DFT results

| formula | case | method | remark | result |
|---|---|---|---|---|
| non-crystalline In-Zn oxide of metal composition In:Zn = 5:1 | O atom (bonded to 3 In and 1 Zn at 2.09 to 2.14 Å), defect-free quenched configuration #3 | r2SCAN | such values missed their lab check; a learned potential made the glass | nuclear quadrupole coupling constant C_Q of ¹⁷O 1.74 MHz; quadrupole asymmetry parameter η 0.42 |
| amorphous In-Ga oxide (In:Ga = 3:1) | O atom (bonded to 3 In and 1 Ga; 3.35 Å from the defect) at an O vacancy with one H 3.7 Å away (charge -1; as H on metal; the missing O was bonded to 2 In and 1 Ga; the metals nearest to the vacant site are In at 2.0 Å, In at 2.0 Å, In at 3.4 Å, In at 3.4 Å and In at 3.5 Å) | r2SCAN | such values missed their lab check; a learned potential made the glass; metals trap two of the electrons, and in HSE06 such forms are almost never as stable as charge +1 | nuclear quadrupole coupling constant C_Q of ¹⁷O 1.82 MHz; quadrupole asymmetry parameter η 0.73 |
| amorphous 1:3:6 indium-gallium-zinc oxide | O atom (bonded to 2 In and 1 Ga; 1.66 Å from the defect) at interstitial H (charge -1; as a hydroxyl; nearest metals Ga at 2.5 Å, Zn at 2.5 Å, In at 3.0 Å, In at 3.0 Å and Ga at 3.0 Å) | HSE06 on r²SCAN geometries | such values missed their lab check; a learned potential made the glass; it may ionize in a larger cell; metals trap two of the electrons, and in HSE06 such forms are almost never as stable as charge +1 | nuclear quadrupole coupling constant C_Q of ¹⁷O 2.75 MHz |
| non-crystalline In-Ga oxide of metal composition In:Ga = 1:5 | O atom (bonded to 1 In and 2 Ga; 2.55 Å from the defect) at interstitial H (charge -1; as H on metal; nearest metals Ga at 1.5 Å, Ga at 2.3 Å, Ga at 2.9 Å, Ga at 3.3 Å and In at 3.4 Å) | LAK on r²SCAN geometries | such values missed their lab check; a learned potential made the glass; usually not the lowest form at this charge | nuclear quadrupole coupling constant C_Q of ¹⁷O 4.62 MHz |
| Ga<sub>2</sub>O<sub>3</sub> in the amorphous state | O atom (bonded to 3 Ga; 3.18 Å from the defect) at interstitial H (charge -1; as H on metal; nearest metals Ga at 1.6 Å, Ga at 2.5 Å, Ga at 3.0 Å, Ga at 3.2 Å and Ga at 3.3 Å) | HSE06 on r²SCAN geometries | such values missed their lab check; a learned potential made the glass; usually not the lowest form at this charge; includes a lasting rearrangement of the glass; the sign means little, as η is near 1 | nuclear quadrupole coupling constant C_Q of ¹⁷O 5.27 MHz |
| amorphous 2:3:1 indium-gallium-zinc oxide | O atom (bonded to 1 In, 1 Ga and 1 Zn; 2.99 Å from the defect) at an O vacancy (charge 0; the missing O was bonded to 1 In, 1 Ga and 1 Zn; nearest metals In at 1.8 Å, Ga at 2.0 Å, Zn at 2.2 Å, In at 3.3 Å and In at 3.5 Å) | HSE06 on r²SCAN geometries | such values missed their lab check; a learned potential made the glass; includes a lasting rearrangement of the glass | nuclear quadrupole coupling constant C_Q of ¹⁷O 4.34 MHz |
| amorphous 1:4:1 indium-gallium-zinc oxide | O atom (bonded to 2 Ga and 1 Zn at 1.81 to 1.91 Å), defect-free quenched configuration #4 | r2SCAN | such values missed their lab check; a learned potential made the glass | nuclear quadrupole coupling constant C_Q of ¹⁷O 6.04 MHz; quadrupole asymmetry parameter η 0.59 |
| amorphous Ga-Zn oxide (Ga:Zn = 5:1) | O atom (bonded to 3 Ga at 1.86 to 1.90 Å), defect-free, quenched sample 6 | HSE06 on r²SCAN geometries | such values missed their lab check; a learned potential made the glass | nuclear quadrupole coupling constant C_Q of ¹⁷O 5.96 MHz |
| amorphous In-Ga oxide (In:Ga = 2:1) | O atom (bonded to 3 In at 2.09 to 2.16 Å), defect-free, quenched sample 3 | r2SCAN | such values missed their lab check; a learned potential made the glass | nuclear quadrupole coupling constant C_Q of ¹⁷O 4.65 MHz; quadrupole asymmetry parameter η 0.54 |
| amorphous 3:2:1 indium-gallium-zinc oxide | O atom (bonded to 2 In, 1 Ga and 1 Zn at 2.01 to 2.19 Å), defect-free quenched configuration #5 | r2SCAN | such values missed their lab check; a learned potential made the glass | nuclear quadrupole coupling constant C_Q of ¹⁷O -2.90 MHz; quadrupole asymmetry parameter η 0.48 |
| non-crystalline In-Zn oxide of metal composition In:Zn = 2:1 | O atom (bonded to 4 In; 3.15 Å from the defect) at an O vacancy (charge 0; the missing O was bonded to 3 In; nearest metals In at 1.7 Å, In at 2.1 Å, In at 3.4 Å, In at 3.6 Å and In at 3.8 Å) | LAK on r²SCAN geometries | such values missed their lab check; a learned potential made the glass; it may ionize in a larger cell | nuclear quadrupole coupling constant C_Q of ¹⁷O 2.99 MHz |
| non-crystalline Ga-Zn oxide of metal composition Ga:Zn = 1:1 | O atom (bonded to 1 Ga and 3 Zn; 3.43 Å from the defect) at interstitial H (charge -1; as H on metal; nearest metals Zn at 1.7 Å, Zn at 1.8 Å, Ga at 3.0 Å, Ga at 3.1 Å and Ga at 3.1 Å) | HSE06 on r²SCAN geometries | such values missed their lab check; a learned potential made the glass; usually not the lowest form at this charge; the sign means little, as η is near 1 | nuclear quadrupole coupling constant C_Q of ¹⁷O -4.21 MHz |
| amorphous In-Ga oxide (In:Ga = 1:1) | O atom (bonded to 2 In and 1 Ga; 3.01 Å from the defect) at an O vacancy holding one H (charge +1; as H on metal; the missing O was bonded to 3 Ga; nearest metals Ga at 1.7 Å, Ga at 2.0 Å, Ga at 2.3 Å, Ga at 3.3 Å and In at 3.5 Å) | HSE06 on r²SCAN geometries | such values missed their lab check; a learned potential made the glass | nuclear quadrupole coupling constant C_Q of ¹⁷O 4.63 MHz |
| amorphous In-Ga-Zn oxide (In:Ga:Zn = 2:1:3) | O atom (bonded to 2 In and 2 Zn at 1.96 to 2.27 Å), defect-free, quenched sample 5 | r2SCAN | such values missed their lab check; a learned potential made the glass | nuclear quadrupole coupling constant C_Q of ¹⁷O 3.29 MHz; quadrupole asymmetry parameter η 0.46 |
| non-crystalline Ga-Zn oxide of metal composition Ga:Zn = 2:1 | O atom (bonded to 1 Ga and 2 Zn at 1.84 to 1.95 Å), defect-free quenched configuration #4 | r2SCAN | such values missed their lab check; a learned potential made the glass | nuclear quadrupole coupling constant C_Q of ¹⁷O 5.31 MHz; quadrupole asymmetry parameter η 0.54 |
| non-crystalline In-Ga oxide of metal composition In:Ga = 1:2 | O atom (bonded to 1 In and 2 Ga; 3.17 Å from the defect) at an O vacancy (charge 0; the missing O was bonded to 3 Ga; nearest metals Ga at 1.5 Å, In at 2.2 Å, Ga at 2.8 Å, Ga at 2.9 Å and Ga at 3.4 Å) | r2SCAN | such values missed their lab check; a learned potential made the glass | nuclear quadrupole coupling constant C_Q of ¹⁷O 4.35 MHz; quadrupole asymmetry parameter η 0.00 |